Simulation summary

Ta3VW2N6 in Pmm2, +3% biaxial strain in the (001) plane, other dimensions held | PET-OMAD-S (machine-learned potential) | strain energy per atom 44.75 meV/atom | average in-plane stress (σxx + σyy)/2 (tensile > 0) 22.37 GPa
PbZn3Se2Te2 in Cm, -2.4% biaxial strain in the (010) plane | PBEsol | strain energy per atom 6.608 meV/atom | average in-plane stress (σxx + σyy)/2 (tensile > 0) -1.483 GPa
CdHgAsBr in R3m, -3.6% uniaxial strain along [0001], other dimensions held | PBE | strain energy per atom 6.510 meV/atom | uniaxial stress (tension positive) -1.719 GPa
TaNbP2 in Pmm2, +2% uniaxial strain along [010], other dimensions held | MACE-MPA-0 (machine-learned potential) | strain energy per atom 6.840 meV/atom | uniaxial stress (tension positive) 6.825 GPa
BaMnSb2 in I4/mmm, -0.75% uniaxial strain along [110] | SevenNet-0 (machine-learned potential) | strain energy per atom 0.261 meV/atom | uniaxial stress (tension positive) -0.361 GPa
Hg2SSe in Cm, +2.4% biaxial strain in the (001) plane | Stillinger-Weber (force field) | strain energy per atom 7.752 meV/atom | average in-plane stress (σxx + σyy)/2 (tensile > 0) 1.912 GPa
MgHg4Te5 in I-4m2, +0.75% shear strain between [110] and [001] | PET-MAD-S 1.6 (machine-learned potential) | strain energy per atom 0.084 meV/atom | shearing stress 0.111 GPa
tetragonal PbTiO3, +1.6% biaxial strain in the (001) plane | PBEsol | strain energy per atom 3.409 meV/atom | average in-plane stress (σxx + σyy)/2 (tensile > 0) 2.917 GPa
CdZn2S3 in P3m1, -1.2% biaxial strain in the (0001) plane | Stillinger-Weber (force field) | strain energy per atom 2.753 meV/atom | average in-plane stress (σxx + σyy)/2 (tensile > 0) -1.668 GPa
wurtzite AlN in P63mc, +3.6% biaxial strain in the (0001) plane | PBE+D4 | strain energy per atom 35.08 meV/atom | average in-plane stress (σxx + σyy)/2 (tensile > 0) 14.29 GPa
hcp Rh in P63/mmc, +1% uniaxial strain along [0001] | MEAM (force field) | strain energy per atom 2.059 meV/atom | uniaxial stress (tension positive) 4.729 GPa
Rb2PdC2 in P-3m1, -1.5% biaxial strain in the (0001) plane | PET-MAD-S 1.6+D3(BJ) (machine-learned potential) | strain energy per atom 2.351 meV/atom | average in-plane stress (σxx + σyy)/2 (tensile > 0) -1.024 GPa